GGA-PBE predicts that HO–Si(O)–CH2–Si(O)(O)–NH2 dimers at +0.5% strain has a strain and steric energy penalty of 1.31 eV per dimer and an ionization energy E<sub>I</sub> of 3.82 eV. GGA-PBE predicts that H3CO–Si(O)(O)–Si(O)–NH2 dimers at +1.5% strain has a strain and steric energy penalty of 1.33 eV per dimer and an ionization energy E<sub>I</sub> of 3.87 eV. GGA-PBE gives the F–Si–CH<sub>2</sub>–Si(O)–NH<sub>2</sub> dimer under −1% strain a strain and steric energy penalty of 0.99 eV per dimer. GGA-PBE gives the H<sub>2</sub>N–Si–O–Si–NH<sub>2</sub> surface dimer a strain and steric energy penalty of -0.08 eV per dimer and an ionization energy E<sub>I</sub> of 3.73 eV.